## hafnium cobalt nickel silicide (HfCoNiSi3) (space group R3m, rhombohedral), gold substituting for nickel, 1/4 substitution
AM05 results
density of states within about 0.4 eV of the Fermi energy: 0.432 states/eV per atom

## CoNi2Cu3Al6 intermetallic (space group Cmmm, orthorhombic), cadmium substituting for aluminum (8-fold site), 8.33% Cd doping
DFT-HSE06 results
density of states within about 0.4 eV of the Fermi energy: 0.216 states/eV per atom
spin polarization near the Fermi level: -12.42 %
cell spin magnetic moment: 2.625 μB
highest spin moment of any atom: 1.417 μB